Computed values

r²SCAN gives a neutral Ti-on-Fe antisite (site 2 of 4) in Ti3Fe8Pt (P3m1) (36-atom cell) (remark: doubtful) a mean outward NN displacement Δr around the defect of 0.044 Å and a largest displacement of a host atom of 0.093 Å.
r²SCAN gives a neutral Mg-on-Rh antisite in Mg3Rh2NiIn3 (P-62m) (27-atom cell) a mean outward NN displacement Δr around the defect of 0.106 Å and a largest displacement of a host atom of 0.268 Å.
r²SCAN predicts that a neutral Mo-on-Pt antisite in Mo6PtAl (P-4m2) (32-atom cell) has a mean outward NN displacement Δr around the defect of -0.001 Å and a largest displacement of a host atom of 0.035 Å.
r²SCAN gives a neutral K-site vacancy in K2BaTa3O9 (P-3m1) (30-atom cell) a mean outward NN displacement Δr around the defect of 0.012 Å and a largest displacement of a host atom of 0.085 Å.
HSE gives a neutral Ga-site vacancy (site 2 of 2) in ordered In0.4Ga0.6N (Imm2) (30-atom cell) a mean outward NN displacement Δr around the defect of 0.272 Å and a largest displacement of a host atom of 0.352 Å.
GGA-PBEsol predicts that a neutral In-on-Bi antisite (site 2 of 2) in In12SnBi3 (P4/mmm) (32-atom cell) has a mean outward NN displacement Δr around the defect of -0.033 Å and a largest displacement of a host atom of 0.078 Å.
r²SCAN gives a neutral Cu-on-Ti antisite in Ti2Cu3Al3 (Pmmm) (32-atom cell) a mean outward NN displacement Δr around the defect of -0.038 Å and a largest displacement of a host atom of 0.099 Å.
GGA-PBEsol predicts that a neutral Ni-site vacancy (next to 12 Al) in Ni3Al8 (C2/m) (33-atom cell) has a mean outward NN displacement Δr around the defect of 0.011 Å and a largest displacement of a host atom of 0.091 Å.
r²SCAN gives a neutral Ta-site vacancy (site 6 of 7) in ordered Ta1.75Nb0.25N (P3m1) (48-atom cell) a mean outward NN displacement Δr around the defect of 0.030 Å and a largest displacement of a host atom of 0.070 Å.
r²SCAN predicts that a neutral La-site vacancy in LaGaSe2 (Pmc21) (32-atom cell) has a mean outward NN displacement Δr around the defect of 0.034 Å and a largest displacement of a host atom of 0.269 Å.
r²SCAN gives a neutral Ge-site vacancy in MgRuIrGe (F-43m) (32-atom cell) a mean outward NN displacement Δr around the defect of 0.032 Å and a largest displacement of a host atom of 0.055 Å.
r²SCAN predicts that a neutral Sb-site vacancy (site 5 of 6) in InAl5Sb6 (Pm) (24-atom cell) has a mean outward NN displacement Δr around the defect of -0.174 Å and a largest displacement of a host atom of 0.680 Å.
r²SCAN gives a neutral Zn-site vacancy (site 1 of 3) in Mg3CdZn3O7 (Cm) (28-atom cell) a mean outward NN displacement Δr around the defect of 0.256 Å and a largest displacement of a host atom of 0.352 Å.
r²SCAN gives a neutral Sr-site vacancy (site 4 of 4) in Sr7In3O2 (P2/m) (24-atom cell) a mean outward NN displacement Δr around the defect of 0.187 Å and a largest displacement of a host atom of 0.458 Å.
r²SCAN gives a neutral Al-site vacancy (site 1 of 4) in GaAl4NAs4 (Cm) (50-atom cell) a mean outward NN displacement Δr around the defect of -0.244 Å and a largest displacement of a host atom of 0.398 Å.
GGA-PBEsol gives a neutral F-site vacancy (site 2 of 3) in FrY2F7 (Cmmm) (30-atom cell) a mean outward NN displacement Δr around the defect of -0.003 Å and a largest displacement of a host atom of 0.026 Å.
GGA-PBEsol predicts that a neutral Mn-on-Pd antisite (site 3 of 3) in MnPd5 (Amm2) (36-atom cell) has a mean outward NN displacement Δr around the defect of -0.015 Å and a largest displacement of a host atom of 0.081 Å.
r²SCAN gives a neutral Y vacancy in YTlSeTe (R3m) (28-atom cell) a mean outward NN displacement Δr around the defect of 0.114 Å and a largest displacement of a host atom of 0.826 Å.
r2SCAN+D3(BJ) gives a neutral Pt-site vacancy in NbPtS3Se (Pm) (24-atom cell) a mean outward NN displacement Δr around the defect of 0.002 Å and a largest displacement of a host atom of 0.683 Å.
r²SCAN gives a neutral Te-site vacancy in BaIn2Te4 (P4/nbm) (28-atom cell) a mean outward NN displacement Δr around the defect of -0.282 Å and a largest displacement of a host atom of 0.412 Å.
GGA-PBEsol gives a neutral Pt-on-Fe antisite (site 2 of 3) in Fe3PtAl4 (P4/mmm) (32-atom cell) a mean outward NN displacement Δr around the defect of 0.068 Å and a largest displacement of a host atom of 0.069 Å.
r²SCAN predicts that a neutral Se-site vacancy (site 4 of 5) in ordered Sn0.125Ge0.875Se0.875Te0.125 (Pmm2) (32-atom cell) has a mean outward NN displacement Δr around the defect of -0.621 Å.
r2SCAN+D3(BJ) gives a neutral S-on-Se antisite (site 1 of 4) in Hf2TiS2Se4 (P3m1) (36-atom cell) a mean outward NN displacement Δr around the defect of -0.041 Å and a largest displacement of a host atom of 0.042 Å.
r²SCAN predicts that a neutral Pt-on-In antisite in ZrPtIn (F-43m) (24-atom cell) has a mean outward NN displacement Δr around the defect of 0.040 Å and a largest displacement of a host atom of 0.065 Å.
GGA-PBEsol predicts that a neutral As-site vacancy (site 1 of 4) in Al3As2Sb (P1) (24-atom cell) has a mean outward NN displacement Δr around the defect of -0.121 Å and a largest displacement of a host atom of 0.621 Å.
r²SCAN predicts that a neutral Zr-site vacancy (site 1 of 2) in Zr2TiMo3N6 (P312) (36-atom cell) has a mean outward NN displacement Δr around the defect of 0.047 Å and a largest displacement of a host atom of 0.230 Å.
r²SCAN gives a neutral B-site vacancy in ScRhNi2B (P4/mmm) (30-atom cell) a mean outward NN displacement Δr around the defect of -0.096 Å and a largest displacement of a host atom of 0.196 Å.
r²SCAN predicts that a neutral Pd-site vacancy in VPt2Pd (P4/mmm) (32-atom cell) has a mean outward NN displacement Δr around the defect of -0.075 Å and a largest displacement of a host atom of 0.080 Å.
r²SCAN predicts that a neutral Hg-site vacancy in HgMnO3 (R-3) (40-atom cell) has a mean outward NN displacement Δr around the defect of 0.032 Å and a largest displacement of a host atom of 0.320 Å.
r²SCAN predicts that a neutral Ir-site vacancy in WIr3 (Pm-3m) (32-atom cell) has a mean outward NN displacement Δr around the defect of -0.046 Å and a largest displacement of a host atom of 0.125 Å.
r²SCAN predicts that a neutral Ni-site vacancy (site 3 of 3) in WNi7 (P-6m2) (24-atom cell) has a mean outward NN displacement Δr around the defect of -0.028 Å and a largest displacement of a host atom of 0.060 Å.
GGA-PBEsol predicts that a neutral Al-site vacancy (site 3 of 3) in Fe3Al5 (P4/mmm) (32-atom cell) (remark: doubtful: the result may have an error that comes from the set-up or the analysis) has a mean outward NN displacement Δr around the defect of -0.036 Å.